DFT results

Compound  Symmetry  System  Functional  Result
TlSc3O6  Ia-3, cubic  -  r2SCAN  formation energy from the elements -3.04 eV/atom
Tl4SrTe3  I4/mcm, tetragonal  -  r2SCAN+rVV10  net spin moment 0.00 Bohr magnetons per atom
GdCuMg2Mo6O16  P3m1, trigonal  -  r2SCAN+U  crystal density 6.09 g cm⁻³; energy above the convex hull of competing phases 133 meV atom⁻¹
Li3Ag4Cd6In7S20  I-4, tetragonal  neutral V_Ag center, Ag-rich conditions  r2SCAN+rVV10  E_f 1.39 eV